Simulation summary

amorphous InGaZnO4 generated with a cooling rate of 270 K/ps, O atom (bonded to 1 In, 1 Ga and 1 Zn; 2.75 Å from the defect) at interstitial H (charge -1; as H on metal; nearest metals Ga at 1.6 Å, Ga at 2.2 Å, In at 2.2 Å, Ga at 2.8 Å and Zn at 3.0 Å) by r²SCAN (remark: not checked against measurements; a learned potential made the glass; usually not the lowest form at this charge; without the cell's charged background, about 0.2 eV higher per unit of positive charge; with the core hole its sign may differ) -> initial-state O 1s binding-energy shift (relative to its element's mean in the defect-free film) -0.69 eV, initial-state O 1s binding-energy shift (relative to the same atom without the defect) -0.06 eV